Computed values

According to r²SCAN, an O atom (bonded to 2 In, 1 Ga and 1 Zn; 2.77 Å from the defect) at an O vacancy holding one H (charge -1; as H on metal; the missing O was bonded to 2 In and 1 Ga; nearest metals Ga at 2.1 Å, Ga at 2.3 Å, In at 2.6 Å, In at 2.8 Å and In at 3.5 Å) in a-InGaZnO4 (remark: not checked against measurements; a learned potential made the glass; it may ionize in a larger cell; metals trap two of the electrons, and in HSE06 such forms are almost never as stable as charge +1; without the cell's charged background, about 0.2 eV higher per unit of positive charge; with the core hole its sign may differ) has an initial-state O 1s binding-energy shift (relative to its element's mean in the defect-free film) of -0.17 eV and an initial-state O 1s binding-energy shift (relative to the same atom without the defect) of 0.15 eV.